First-principles data

Crystal & Space group & Case & Method & Remark & Result \\
\hline
C18H10Cl2O2S2 & No. 2 & - & r2SCAN+D3(BJ) & doubtful & harmonic mean of the directional hole effective masses 5.800 m_e \\
HgCdOTe & No. 81 & (001) biaxial strain, ε = +0.75% & PBEsol & - & mean atomic volume 24.1 Å³ per atom \\
RhIrCr2Zr4 & No. 123 & - & SevenNet-l3i5 (machine-learned potential) & - & Hill shear modulus 17.47 GPa; Young's modulus (Voigt–Reuss–Hill average) 50.35 GPa; C11 172.3 GPa; C12 140.3 GPa; C13 119.8 GPa; C33 176.4 GPa \\
Mg3CdHgSeTe4 & Cm & - & MACE-MPA-0 (machine-learned potential) & - & Hill shear modulus 13.16 GPa; Young's modulus (Voigt–Reuss–Hill average) 35.01 GPa; Hill-averaged Poisson ratio 0.330; vL (polycrystal) 3.312 km s⁻¹; polycrystalline transverse sound velocity 1.667 km s⁻¹; Debye temperature ΘD from the average sound velocity 171.4 K \\
GaMg & No. 12 & uniaxial strain ε = -0.8% along [001] & LAK & - & DOS near EF (about ±0.2 eV) 0.336 states/eV per atom; mean magnitude of the group velocity on the Fermi surface 11.67 10⁵ m/s \\
Al2Co8TaW & No. 156 & - & PET-OMat-S (machine-learned potential) & - & lowest zone-centre optic mode frequency (negative when imaginary) 75.21 cm-1 \\
NbSiSe & No. 129 & +1.6% (001) biaxial strain, out-of-plane dimension fixed & rev-vdW-DF2 & - & DOS near EF (about ±0.2 eV) 0.450 states/eV per atom; strain energy 7.694 meV per atom; mean biaxial stress (tension positive) 4.245 GPa \\
ZnMgBa2As4 & No. 119 & - & rVV10 & doubtful: it includes the strain energy of another functional's geometry & formation energy per atom -0.76 eV atom⁻¹ \\
Al4PtRu2 & No. 166 & - & PBEsol & - & C33 253.7 GPa; C44 54.08 GPa; Hill-averaged Poisson ratio 0.324; vL (polycrystal) 5.731 km s⁻¹; polycrystalline transverse sound velocity 2.925 km s⁻¹; Debye temperature ΘD from the average sound velocity 398.2 K \\
C4H5BrN2O & No. 2 & (001) biaxial strain, ε = -2% & r2SCAN+D3(BJ) & doubtful & effective mass of electrons 3.77 m_e \\
Ba4PtPd & C2/m & - & HSE06 & - & formation energy per atom -0.62 eV atom⁻¹ \\
PtBi2CuO6 & No. 146 & - & PBEsol & - & DOS near EF (about ±0.2 eV) 0.468 states/eV per atom; spin polarization near EF -62.12 %; highest spin magnetic moment among all atomic sites 0.447 Bohr magnetons \\
ZnCu2GeSTe3 & No. 8 & (001) biaxial strain, ε = +1.2% & MACE-MPA-0 (machine-learned potential) & - & strain energy 1.273 meV per atom; mean biaxial stress (tension positive) 0.650 GPa \\
Ba2UCuO6 & Fm-3m & - & r²SCAN & doubtful: the cell is unstable against strain in DFT & C11 -591.2 GPa; C12 472.9 GPa; C44 52.62 GPa \\
NiCuLuGe2 & No. 119 & - & r²SCAN & - & formation energy per atom -0.56 eV atom⁻¹ \\
BiCd2AcO6 & No. 146 & R3-type order, 40% pairs of dissimilar atoms & B1WC & doubtful: it includes the strain energy of another functional's geometry & energy difference ΔE with respect to the R3 arrangement having 71% dissimilar-atom pairs 38.75 meV per atom \\
Pb2TlKBr6 & No. 146 & - & HSE06 & - & mean atomic volume 39.2 Å³ per atom \\
Ru4NbGe3 & No. 139 & - & GAM & - & DOS near EF (about ±0.2 eV) 0.838 states/eV per atom \\
Sn2Ir & No. 225 & - & BLYP & - & DOS near EF (about ±0.2 eV) 0.490 states/eV per atom; mean magnitude of the group velocity on the Fermi surface 6.840 10⁵ m/s \\
V2Pd2GeSi & Pmc21 & on the lattice of Ta2Pd2GeSi & PBEsol & - & magnetic moment 0.30 μ_B/atom \\
ZrMo2Mn & F-43m & on the lattice of TiMo2Mn & PBEsol & - & DOS near EF (about ±0.2 eV) 0.728 states/eV per atom; mean magnitude of the group velocity on the Fermi surface 4.245 10⁵ m/s; highest spin magnetic moment among all atomic sites 0.000 Bohr magnetons \\
Pt6InSb & P4/mmm & - & PET-OMat-S (machine-learned potential) & - & incompressibility 185 GPa \\
Mo6Nb5Ta & No. 71 & (100) biaxial strain, ε = +1.5% & r²SCAN & - & lattice constant a 4.479 Å; b-axis lattice constant 6.540 Å; unit cell dimension c 13.85 Å; density 9.994 g cm⁻³; average nearest-neighbor distance 2.772 Å; shortest bond length from Ta to its first coordination sphere 2.775 Å \\
CdNa2SiSe4 & No. 121 & - & HSE06 & - & lattice constant a 5.791 Å; unit cell dimension c 13.42 Å; density 3.706 g cm⁻³; average nearest-neighbor distance 2.470 Å \\
Nb3P2 & P4/mbm & on the lattice of Nb3B2 & r²SCAN & - & average nearest-neighbor distance 2.385 Å; mean radius of the first coordination shell around the phosphorus site 2.321 Å \\
ordered WSe0.5Te1.5 & No. 6 & (001) biaxial strain, ε = +2.25% & r2SCAN+D3(BJ) & - & lattice constant a 6.397 Å; b-axis lattice constant 3.508 Å; unit cell dimension c 6.860 Å; density 8.948 g cm⁻³; average nearest-neighbor distance 2.661 Å; shortest bond length from W to its first coordination sphere 2.522 Å \\
HgRbCO3F & No. 187 & - & PBEsol & - & mean atomic volume 15.2 Å³ per atom \\
HgB2C8N8 & No. 164 & 1 GPa & HSE06+D3 & - & mean atomic volume 15.9 Å³ per atom \\
Pt2Cr & No. 8 & at the lattice parameters of CrIr2 & PBEsol & doubtful & average nearest-neighbor distance 2.540 Å; average of the 12 shortest interatomic distances from the Pt site 2.663 Å \\
GaNF & No. 12 & - & r2SCAN+rVV10 & doubtful & harmonic mean of the directional hole effective masses 4.681 m_e \\
V2Cu3Ni3 & Pmmm & +3.6% uniaxial strain along [010], other dimensions held & PBEsol & doubtful & strain energy 9.641 meV per atom \\
Sc2Ga2Se3Te3 & No. 10 & - & LDA & - & formation energy per atom -0.91 eV atom⁻¹ \\